Simulation summary

Crystal; System; Functional; Remark; Result
free-standing (001) slab of polar orthorhombic (Pca21) Hf0.5Zr0.5O2 with 6 cation layers; polar axis c, Hf and Zr in alternate planes, 1×2 cell, with 2 × (OH⁻ added on the positive face and H⁺ added on the negative face), doped with 1 La for Hf and 1 F for O per 53 Å² cell, dopants in the outermost cation layer at the polarization's positive face; r²SCAN on r²SCAN+rVV10 geometries; not checked against measurements; solution energy (taking up hexagonal La2O3 and HF and giving off monoclinic HfO2 and H2O) -2.356 eV per La
clean Si(001)-2×1, strained by +1.5% in its plane; neutral P atom on Si's site, 2.44 nm² cell; r²SCAN+rVV10; "its k-points omit Γ, so the gap may be too wide; the reference's carrier lies at the surface, so it depends on that one's depth"; "highest occupied level of the slab (with P in the top atomic layer, relative to vacuum) -5.27 eV; lowest unoccupied level of the slab (with P in the top atomic layer, relative to vacuum) -4.82 eV; highest occupied level of the slab (with P in the second atomic layer, relative to vacuum) -5.11 eV; lowest unoccupied level of the slab (with P in the second atomic layer, relative to vacuum) -4.86 eV"